Calculated properties

Compound, Space group, Functional, Remark, "Energy of mixing ΔE_mix (reference states: Cd6Te5Se and Zn6Te5Se, both in space group Cm) [meV/atom]"
Cd4SeTe5Zn2, Cm, WC, doubtful: it includes the strain energy of another functional's geometry, 6.434